r²SCAN and r²SCAN+rVV10 predicts that Cd4Se3Te (space group P-43m, No. 215) (remark: signs depend on the cell's orientation) has a linear EO (Pockels) coefficient r41 of 4.16 pm/V.
r2SCAN gives SrAl2O4 (space group P21) (remark: signs depend on the cell's orientation) a linear EO (Pockels) coefficient r41 of 0.11 pm/V and a linear EO (Pockels) coefficient r63 of -0.03 pm/V.
r2SCAN predicts that AuGaS2 (space group Cc, No. 9) (remark: signs depend on the cell's orientation) has a linear EO (Pockels) coefficient r13 of 2.59 pm/V, a linear EO (Pockels) coefficient r23 of -2.21 pm/V, a linear EO (Pockels) coefficient r42 of -2.03 pm/V, a linear EO (Pockels) coefficient r51 of 1.80 pm/V, a linear EO (Pockels) coefficient r21 of -1.39 pm/V and a linear EO (Pockels) coefficient r53 of -0.70 pm/V.
r2SCAN gives Cu2Ga2TeS3 (space group C2) (remark: signs depend on the cell's orientation) a linear EO (Pockels) coefficient r12 of -1.06 pm/V and a linear EO (Pockels) coefficient r61 of -0.20 pm/V.
r2SCAN predicts that O12Y4Zr3 (space group P1, No. 1) (remark: signs depend on the cell's orientation) has a linear EO (Pockels) coefficient r21 of 0.32 pm/V, a linear EO (Pockels) coefficient r41 of -0.27 pm/V, a linear EO (Pockels) coefficient r43 of -0.23 pm/V, a linear EO (Pockels) coefficient r62 of 0.14 pm/V, a linear EO (Pockels) coefficient r42 of 0.06 pm/V and a linear EO (Pockels) coefficient r32 of 0.02 pm/V.
r2SCAN predicts that Ag2In2SiS6 (space group Cc) (remark: signs depend on the cell's orientation) has a linear EO (Pockels) coefficient r51 of -0.71 pm/V, a linear EO (Pockels) coefficient r33 of 0.08 pm/V, a linear EO (Pockels) coefficient r62 of -0.03 pm/V and a linear EO (Pockels) coefficient r21 of -0.03 pm/V.
r²SCAN and r²SCAN+rVV10 gives BSeF (space group R3m) (remark: signs depend on the cell's orientation) a linear EO (Pockels) coefficient r51 of 1.54 pm/V, a linear EO (Pockels) coefficient r33 of 0.97 pm/V, a linear EO (Pockels) coefficient r22 of 0.72 pm/V and a linear EO (Pockels) coefficient r13 of 0.43 pm/V.
r²SCAN and r²SCAN+rVV10 predicts that Se5Te (space group C2, No. 5) (remark: signs depend on the cell's orientation) has a linear EO (Pockels) coefficient r22 of -15.8 pm/V, a linear EO (Pockels) coefficient r61 of 9.40 pm/V, a linear EO (Pockels) coefficient r12 of 8.56 pm/V, a linear EO (Pockels) coefficient r63 of 2.04 pm/V, a linear EO (Pockels) coefficient r32 of -1.17 pm/V and a linear EO (Pockels) coefficient r43 of -1.05 pm/V.
r²SCAN and r²SCAN+rVV10 gives ZrTiS6 (space group Pm) (remark: signs depend on the cell's orientation) a linear EO (Pockels) coefficient r11 of 0.14 pm/V, a linear EO (Pockels) coefficient r31 of -0.07 pm/V, a linear EO (Pockels) coefficient r53 of -0.02 pm/V and a linear EO (Pockels) coefficient r21 of 0.02 pm/V.
r2SCAN gives CsLaO12P4 (space group P21, No. 4) (remark: signs depend on the cell's orientation) a linear EO (Pockels) coefficient r52 of -0.10 pm/V and a linear EO (Pockels) coefficient r61 of -0.09 pm/V.
r2SCAN gives stillwellite-type strontium borophosphate (remark: signs depend on the cell's orientation) a linear EO (Pockels) coefficient r41 of -0.28 pm/V and a linear EO (Pockels) coefficient r11 of 0.13 pm/V.
r2SCAN gives In2Li2S6Si (space group Cc, No. 9) (remark: signs depend on the cell's orientation) a linear EO (Pockels) coefficient r23 of -0.45 pm/V, a linear EO (Pockels) coefficient r62 of -0.37 pm/V, a linear EO (Pockels) coefficient r13 of -0.25 pm/V and a linear EO (Pockels) coefficient r21 of 0.08 pm/V.
r²SCAN and r²SCAN+rVV10 gives GaH8LiN4 (space group P21, No. 4) (remark: signs depend on the cell's orientation) a linear EO (Pockels) coefficient r22 of -1.28 pm/V, a linear EO (Pockels) coefficient r61 of -1.11 pm/V, a linear EO (Pockels) coefficient r52 of 0.49 pm/V, a linear EO (Pockels) coefficient r32 of -0.30 pm/V, a linear EO (Pockels) coefficient r43 of 0.18 pm/V and a linear EO (Pockels) coefficient r41 of 0.09 pm/V.
r2SCAN gives BaGaAlO4 (space group C2) (remark: signs depend on the cell's orientation) a linear EO (Pockels) coefficient r32 of -2.27 pm/V, a linear EO (Pockels) coefficient r43 of -1.94 pm/V, a linear EO (Pockels) coefficient r61 of 1.18 pm/V, a linear EO (Pockels) coefficient r22 of -1.11 pm/V, a linear EO (Pockels) coefficient r52 of 0.92 pm/V and a linear EO (Pockels) coefficient r41 of 0.90 pm/V.
r2SCAN gives As3O9Sc (space group Cc, No. 9) (remark: signs depend on the cell's orientation) a linear EO (Pockels) coefficient r51 of -0.41 pm/V, a linear EO (Pockels) coefficient r31 of -0.23 pm/V, a linear EO (Pockels) coefficient r53 of -0.22 pm/V and a linear EO (Pockels) coefficient r62 of -0.22 pm/V.
r2SCAN predicts that GaInS3SeZn (space group P1, No. 1) (remark: signs depend on the cell's orientation) has a linear EO (Pockels) coefficient r52 of 3.28 pm/V, a linear EO (Pockels) coefficient r41 of 3.27 pm/V, a linear EO (Pockels) coefficient r63 of 2.95 pm/V, a linear EO (Pockels) coefficient r43 of 0.47 pm/V, a linear EO (Pockels) coefficient r51 of -0.46 pm/V and a linear EO (Pockels) coefficient r22 of 0.43 pm/V.